Relaxed structures from a DFT study of Be on In's site at the P core of the perfect 60° dislocation in InP (F-43m)

They can include metastable forms and reference structures, such as a clean host or a free molecule. Learned potentials proposed many of the starting structures, and made any amorphous part.

The defect in the dipole's cell (BeIn287P288, charge -1), relaxed in r2SCAN:
576
Lattice="19.6787 -20.5315 -0.9592 23.5939 20.5315 0.4259 0 0 16.707" pbc="T T T"
P 23.933 -3.85 -0.062
In 19.046 -2.978 -0.068
In 26.344 -2.992 -0.057
P 16.705 -3.882 0.04
P 21.713 -7.261 0.124
P 29.093 -7.194 0.136
In 24.118 -6.412 0.09
P 31.579 -3.569 0.091
P 21.518 -17.54 0.21
In 23.986 -16.695 0.185
P 24.143 -14.117 0.217
In 26.585 -13.272 0.223
P 26.645 -10.68 0.189
In 21.78 -9.824 0.2
In 29.079 -9.811 0.213
In 16.904 -6.419 0.208
In 31.521 -6.227 0.191
P 11.398 -0.632 0.219
In 16.81 -16.681 0.273
P 16.949 -14.126 0.341
In 19.347 -13.244 0.264
P 19.379 -10.686 0.263
In 14.621 -9.844 0.401
P 14.548 -7.315 0.411
In 12.017 -3.088 0.44
In 34.211 -2.891 0.41
P 12.241 -10.707 0.54
In 9.812 -6.603 0.643
P 42.144 -0.466 0.583
In 37.473 0.438 0.618
P 7.389 -7.291 0.742
P 34.998 -0.41 0.699
P 9.749 -4.116 0.777
In 5.387 -2.962 0.827
P 38 2.96 0.774
In 33.448 4.075 0.945
In 35.857 7.31 0.894
P 33.439 6.58 1.006
P 6.039 -0.463 1.126
In 8.557 0.369 1.144
In 1.329 0.456 1.097
P 31.09 3.188 1.071
In 31.005 10.724 1.097
P 9.209 2.888 1.187
In 28.66 7.365 1.176
P 28.617 9.886 1.207
In 11.785 3.596 1.27
P 11.774 6.249 1.251
P 26.313 6.426 1.303
In 14.186 7.205 1.317
P 14.212 9.824 1.255
P 21.489 9.813 1.341
In 16.649 10.673 1.323
In 23.888 10.698 1.307
P 16.735 13.258 1.325
P 23.957 13.251 1.345
In 26.355 14.159 1.292
P 16.853 2.952 1.438
In 26.447 3.882 1.356
P 19.115 6.388 1.379
In 21.519 7.252 1.368
In 19.186 14.095 1.364
P 19.429 16.656 1.429
P 26.557 16.701 1.382
In 21.904 17.54 1.418
P 14.914 -0.559 1.457
P 24.107 2.96 1.466
In 19.259 3.822 1.468
In 17.254 0.399 1.626
P 22.161 -0.465 1.719
P 29.322 -0.42 1.712
In 24.524 0.426 1.708
P 20.278 -3.854 2.042
In 22.66 -2.992 2
In 31.421 0.863 2.023
P 27.681 -3.806 2.067
In 15.476 -3.009 2.103
In 30.123 -2.896 2.117
P 25.376 -7.25 2.19
In 20.487 -6.406 2.207
In 27.799 -6.385 2.207
In 20.362 -16.666 2.303
P 20.526 -14.105 2.346
In 22.948 -13.25 2.307
P 22.995 -10.679 2.287
P 30.28 -10.727 2.316
In 25.415 -9.827 2.271
P 18.107 -7.277 2.297
P 32.735 -7.162 2.303
P 17.938 -17.572 2.351
In 15.805 -13.233 2.44
In 18.188 -9.824 2.356
P 15.805 -10.694 2.478
In 13.351 -6.474 2.511
In 35.21 -6.389 2.451
P 13.191 -3.955 2.512
P 35.404 -3.809 2.503
In 11.042 -9.897 2.642
In 37.931 -2.995 2.563
P 11.004 -7.391 2.714
P 38.567 -0.485 2.699
In 41.023 0.427 2.677
In 34.046 0.688 2.829
In 6.287 -6.425 2.872
In 8.759 -3.174 2.918
In 36.949 3.925 2.876
P 6.354 -3.892 2.965
P 34.554 3.171 3.013
P 37.01 6.452 2.969
In 32.254 7.397 3.106
P 2.448 -0.431 3.189
In 4.924 0.442 3.21
P 5.482 2.979 3.246
In 29.916 4.057 3.171
P 32.207 9.909 3.173
P 9.518 -0.731 3.275
In 7.99 3.785 3.271
P 8.106 6.375 3.279
P 29.867 6.564 3.251
In 10.569 7.18 3.327
In 13.007 10.742 3.328
In 27.446 10.735 3.31
In 13.548 0.252 3.42
P 13.134 2.838 3.382
P 27.646 3.013 3.45
P 15.451 6.368 3.422
In 25.114 7.284 3.396
P 17.864 9.81 3.418
P 25.069 9.832 3.39
In 20.286 10.667 3.431
P 27.483 13.268 3.374
In 22.79 14.114 3.441
In 15.548 3.778 3.495
In 22.893 3.84 3.542
P 22.736 6.395 3.459
In 17.873 7.233 3.459
P 20.369 13.232 3.453
P 23.023 16.669 3.518
In 25.452 17.584 3.482
P 20.514 2.964 3.576
P 18.539 -0.46 3.758
P 25.76 -0.472 3.831
In 20.91 0.421 3.772
In 28.077 0.501 3.762
P 23.933 -3.851 4.114
In 19.037 -2.979 4.106
In 26.344 -2.992 4.119
P 16.693 -3.882 4.213
P 21.714 -7.265 4.3
P 29.094 -7.192 4.313
In 24.118 -6.414 4.267
P 31.582 -3.568 4.268
P 21.519 -17.537 4.388
In 16.812 -16.683 4.449
In 23.981 -16.673 4.38
P 24.142 -14.101 4.4
In 26.587 -13.267 4.404
In 19.349 -13.245 4.44
P 19.38 -10.688 4.438
P 26.646 -10.676 4.367
In 21.783 -9.829 4.377
In 29.08 -9.808 4.391
In 16.9 -6.418 4.384
In 31.522 -6.226 4.368
P 11.413 -0.629 4.41
P 16.951 -14.127 4.516
In 14.617 -9.841 4.577
P 14.542 -7.312 4.589
In 12.045 -3.084 4.636
In 34.216 -2.891 4.586
P 12.236 -10.701 4.717
In 9.818 -6.606 4.825
P 42.142 -0.467 4.762
In 37.474 0.436 4.794
P 34.999 -0.411 4.874
P 38.003 2.957 4.949
P 7.402 -7.317 4.951
P 9.783 -4.12 4.987
In 5.363 -2.944 5.111
In 33.445 4.083 5.122
In 35.854 7.315 5.071
P 31.09 3.192 5.249
P 33.433 6.59 5.183
P 6.038 -0.454 5.315
In 8.567 0.377 5.338
In 1.326 0.459 5.282
In 31.013 10.701 5.288
P 9.212 2.894 5.368
P 11.774 6.251 5.429
In 28.659 7.361 5.354
P 14.21 9.825 5.432
P 28.618 9.882 5.387
In 11.79 3.599 5.45
In 26.447 3.881 5.533
P 26.312 6.424 5.481
In 14.187 7.206 5.494
In 21.519 7.251 5.545
P 21.488 9.812 5.519
In 16.647 10.672 5.501
In 23.887 10.695 5.485
P 23.954 13.249 5.525
P 16.731 13.257 5.504
In 19.181 14.092 5.545
In 26.351 14.152 5.478
P 14.918 -0.558 5.636
P 16.854 2.952 5.616
P 24.107 2.959 5.643
In 19.26 3.822 5.646
P 19.115 6.388 5.557
P 19.413 16.655 5.613
P 26.546 16.699 5.572
In 21.877 17.543 5.616
In 17.257 0.4 5.804
P 22.16 -0.466 5.896
P 29.323 -0.418 5.889
In 24.523 0.426 5.885
P 20.277 -3.854 6.213
P 27.682 -3.805 6.244
In 22.659 -2.993 6.175
In 31.422 0.866 6.198
In 15.482 -3.008 6.288
In 30.123 -2.895 6.293
In 25.415 -9.827 6.45
P 25.377 -7.249 6.367
In 20.487 -6.406 6.381
In 27.799 -6.385 6.384
P 17.939 -17.572 6.528
In 20.362 -16.665 6.484
P 20.526 -14.105 6.524
In 22.949 -13.251 6.495
P 22.995 -10.68 6.469
P 30.28 -10.727 6.493
In 18.189 -9.824 6.53
P 18.107 -7.277 6.471
P 32.735 -7.162 6.481
In 15.806 -13.233 6.614
In 35.21 -6.388 6.631
P 15.805 -10.695 6.651
In 13.351 -6.47 6.694
P 13.198 -3.951 6.713
P 35.404 -3.809 6.684
In 11.041 -9.893 6.825
In 37.931 -2.996 6.752
P 11.003 -7.387 6.902
P 38.565 -0.485 6.876
In 41.021 0.428 6.858
In 34.047 0.688 7.003
In 36.951 3.925 7.049
In 6.287 -6.424 7.068
In 8.758 -3.175 7.115
P 37.011 6.451 7.141
P 6.354 -3.892 7.22
P 34.555 3.171 7.185
In 29.915 4.058 7.35
In 32.254 7.399 7.291
P 2.447 -0.43 7.37
In 4.924 0.442 7.41
P 5.481 2.979 7.428
P 29.867 6.565 7.431
P 32.207 9.911 7.371
P 9.515 -0.73 7.464
In 7.989 3.785 7.456
P 8.106 6.375 7.458
In 10.569 7.18 7.506
In 13.007 10.743 7.506
In 27.447 10.736 7.49
In 13.549 0.251 7.598
P 13.134 2.837 7.561
P 27.646 3.014 7.628
P 15.451 6.368 7.599
P 22.736 6.395 7.637
In 17.874 7.233 7.636
In 25.115 7.285 7.574
P 17.864 9.81 7.595
P 25.07 9.832 7.568
In 20.286 10.667 7.609
P 20.37 13.232 7.631
P 27.483 13.269 7.556
In 22.79 14.114 7.624
In 15.548 3.778 7.673
In 22.894 3.841 7.72
P 23.023 16.669 7.7
In 25.452 17.584 7.683
P 20.515 2.966 7.754
P 18.54 -0.46 7.937
In 20.911 0.422 7.949
In 28.077 0.501 7.939
P 25.76 -0.471 8.008
P 23.932 -3.85 8.289
In 19.047 -2.978 8.283
In 26.343 -2.991 8.295
In 24.118 -6.412 8.443
P 16.707 -3.883 8.389
P 31.579 -3.569 8.445
P 26.645 -10.68 8.545
P 21.713 -7.261 8.476
P 29.093 -7.194 8.49
In 31.52 -6.227 8.545
P 21.518 -17.54 8.566
In 16.81 -16.681 8.625
In 23.988 -16.698 8.577
P 24.143 -14.118 8.584
In 26.585 -13.272 8.585
In 19.347 -13.244 8.617
P 19.379 -10.687 8.615
In 21.78 -9.824 8.553
In 29.079 -9.811 8.569
In 16.904 -6.421 8.56
P 11.413 -0.623 8.591
P 16.949 -14.126 8.692
In 14.621 -9.844 8.752
P 14.548 -7.316 8.764
In 12.023 -3.081 8.832
In 34.211 -2.891 8.763
P 12.242 -10.707 8.891
P 42.141 -0.465 8.94
In 9.808 -6.591 9.009
P 34.998 -0.41 9.05
In 37.473 0.438 8.972
P 38.001 2.959 9.124
P 7.388 -7.285 9.164
P 9.755 -4.106 9.204
In 35.857 7.31 9.245
In 33.448 4.074 9.297
In 5.385 -2.961 9.397
P 31.091 3.188 9.424
P 33.439 6.579 9.358
P 6.04 -0.456 9.504
In 8.56 0.373 9.53
In 1.324 0.457 9.466
In 28.661 7.367 9.533
In 31.007 10.73 9.481
P 9.209 2.891 9.55
In 11.785 3.597 9.628
P 11.774 6.25 9.606
P 14.212 9.825 9.609
P 28.618 9.889 9.568
In 26.447 3.884 9.711
P 19.116 6.389 9.734
P 26.314 6.428 9.659
In 14.186 7.206 9.671
In 21.52 7.253 9.723
P 21.49 9.813 9.697
In 16.649 10.673 9.679
In 23.889 10.699 9.664
P 16.735 13.258 9.682
P 23.958 13.252 9.705
In 19.186 14.095 9.726
In 26.356 14.159 9.665
P 14.916 -0.558 9.815
P 16.853 2.953 9.794
P 24.108 2.961 9.821
In 19.259 3.823 9.823
P 19.43 16.657 9.797
P 26.555 16.701 9.761
In 21.905 17.54 9.815
In 17.255 0.401 9.982
P 22.162 -0.464 10.073
P 29.321 -0.42 10.066
In 24.525 0.428 10.062
P 20.28 -3.852 10.393
P 27.68 -3.805 10.421
In 22.661 -2.991 10.353
In 31.422 0.862 10.375
P 25.376 -7.249 10.544
In 15.493 -3.007 10.458
In 30.122 -2.896 10.47
P 22.993 -10.676 10.643
In 25.414 -9.826 10.625
P 18.109 -7.277 10.649
In 20.488 -6.404 10.558
In 27.798 -6.385 10.561
P 17.935 -17.57 10.705
In 20.36 -16.666 10.66
P 20.524 -14.105 10.7
In 22.945 -13.246 10.666
P 30.279 -10.731 10.67
In 18.189 -9.824 10.708
P 32.734 -7.164 10.657
In 15.806 -13.234 10.792
P 15.806 -10.695 10.829
In 35.208 -6.389 10.807
In 13.355 -6.479 10.867
P 13.217 -3.959 10.877
P 35.4 -3.809 10.859
In 37.924 -2.994 10.923
In 11.047 -9.9 10.996
In 41.021 0.43 11.036
P 11.01 -7.396 11.068
P 38.564 -0.484 11.053
In 34.047 0.687 11.181
In 36.95 3.924 11.227
In 6.272 -6.321 11.274
In 8.678 -3.178 11.334
P 37.012 6.451 11.319
P 34.555 3.169 11.363
P 2.444 -0.43 11.544
In 29.916 4.055 11.525
In 32.257 7.388 11.462
P 32.216 9.898 11.537
P 6.256 -3.797 11.604
P 9.512 -0.745 11.647
In 4.94 0.371 11.64
P 5.485 2.932 11.621
In 7.982 3.772 11.643
P 8.103 6.365 11.636
P 29.868 6.561 11.606
P 13.129 2.834 11.738
In 10.566 7.174 11.684
P 25.076 9.84 11.745
In 13.005 10.74 11.683
In 27.452 10.754 11.67
P 27.494 13.284 11.74
In 13.533 0.246 11.773
P 27.646 3.012 11.804
P 15.451 6.367 11.776
P 22.739 6.399 11.814
In 17.874 7.234 11.814
In 25.117 7.292 11.751
P 17.868 9.811 11.772
In 20.29 10.671 11.788
P 20.38 13.236 11.81
In 22.803 14.122 11.809
P 20.516 2.967 11.93
In 15.544 3.776 11.851
In 22.895 3.844 11.897
P 23.071 16.673 11.893
In 25.529 17.566 11.921
P 18.541 -0.459 12.113
In 20.912 0.424 12.126
In 28.077 0.501 12.116
P 25.76 -0.472 12.185
P 23.933 -3.85 12.467
In 19.047 -2.977 12.461
In 26.344 -2.991 12.473
In 24.118 -6.412 12.62
P 16.706 -3.881 12.568
P 31.579 -3.569 12.621
P 21.516 -17.537 12.742
In 23.983 -16.681 12.732
P 26.644 -10.678 12.721
In 21.78 -9.824 12.73
In 29.079 -9.81 12.745
P 21.713 -7.261 12.654
P 29.093 -7.193 12.666
In 16.905 -6.418 12.737
In 31.52 -6.227 12.721
In 16.81 -16.681 12.802
P 24.141 -14.107 12.753
In 26.585 -13.269 12.758
In 19.347 -13.244 12.794
P 19.379 -10.687 12.792
P 11.4 -0.626 12.781
P 16.949 -14.126 12.87
In 14.621 -9.845 12.93
P 14.55 -7.317 12.942
In 34.21 -2.891 12.94
In 12.049 -3.078 12.983
P 12.242 -10.707 13.068
P 42.14 -0.466 13.116
In 37.473 0.438 13.149
In 9.815 -6.611 13.177
P 34.998 -0.411 13.228
P 7.401 -7.315 13.304
P 9.806 -4.129 13.344
P 38.001 2.959 13.302
In 35.857 7.31 13.423
Be 5.396 -2.994 13.488
In 33.448 4.074 13.475
P 33.439 6.579 13.535
In 1.328 0.457 13.638
P 31.091 3.187 13.601
In 31.012 10.709 13.64
P 5.983 -0.741 13.665
In 8.428 0.304 13.678
P 9.185 2.832 13.721
In 28.66 7.363 13.708
P 28.62 9.882 13.741
In 11.762 3.571 13.802
P 11.766 6.233 13.782
P 26.313 6.426 13.834
In 14.179 7.197 13.847
P 14.209 9.819 13.785
In 23.906 10.726 13.839
In 26.402 14.257 13.835
In 26.447 3.882 13.887
P 19.121 6.394 13.91
In 21.526 7.263 13.899
P 21.505 9.827 13.872
In 16.646 10.67 13.854
P 16.732 13.256 13.857
P 24.006 13.284 13.879
In 19.182 14.093 13.898
P 26.838 16.782 13.925
P 14.917 -0.558 13.987
P 16.856 2.955 13.969
P 24.108 2.96 13.997
In 19.261 3.827 13.999
P 19.418 16.656 13.967
In 21.887 17.539 13.971
P 22.161 -0.465 14.25
P 29.322 -0.42 14.243
In 17.255 0.401 14.157
In 24.524 0.427 14.238
In 22.661 -2.992 14.53
P 20.28 -3.853 14.571
P 27.68 -3.806 14.598
In 15.492 -3.005 14.639
In 30.122 -2.896 14.647
In 31.422 0.863 14.555
P 25.376 -7.249 14.721
In 20.487 -6.404 14.736
In 27.798 -6.385 14.737
In 20.359 -16.665 14.835
In 22.945 -13.246 14.842
P 22.993 -10.676 14.82
P 30.279 -10.732 14.845
In 25.414 -9.826 14.802
P 18.109 -7.277 14.826
P 32.734 -7.164 14.833
P 17.935 -17.57 14.882
P 20.524 -14.104 14.877
In 18.189 -9.823 14.885
In 15.806 -13.233 14.97
P 15.806 -10.695 15.008
In 13.355 -6.475 15.043
In 35.208 -6.389 14.983
P 35.4 -3.809 15.036
P 13.213 -3.957 15.051
In 37.924 -2.994 15.099
In 11.046 -9.901 15.175
P 11.011 -7.397 15.248
P 38.564 -0.484 15.23
In 41.021 0.43 15.209
P 6.26 -3.801 15.297
In 6.275 -6.336 15.382
In 8.687 -3.176 15.422
In 34.047 0.687 15.359
In 36.95 3.925 15.405
P 34.555 3.169 15.541
P 37.011 6.451 15.497
In 32.257 7.389 15.64
P 2.452 -0.434 15.721
In 4.947 0.383 15.687
In 29.916 4.055 15.702
P 32.214 9.899 15.711
P 9.504 -0.744 15.791
P 5.485 2.939 15.763
In 7.984 3.771 15.792
P 8.104 6.365 15.808
P 29.868 6.561 15.782
In 27.449 10.75 15.837
In 13.54 0.246 15.947
P 13.13 2.833 15.911
In 10.566 7.174 15.856
In 25.116 7.29 15.926
P 17.868 9.811 15.947
P 25.074 9.838 15.92
In 13.005 10.74 15.858
P 27.493 13.279 15.901
P 27.646 3.012 15.981
In 15.544 3.776 16.024
P 15.451 6.366 15.951
P 22.738 6.398 15.99
In 17.873 7.234 15.988
In 20.29 10.671 15.959
P 20.38 13.236 15.981
In 22.802 14.122 15.963
P 23.071 16.673 16.032
In 25.53 17.566 15.951
P 20.516 2.967 16.106
In 22.894 3.843 16.072
P 18.54 -0.46 16.289
In 20.911 0.423 16.302
In 28.077 0.5 16.293
P 25.76 -0.472 16.362
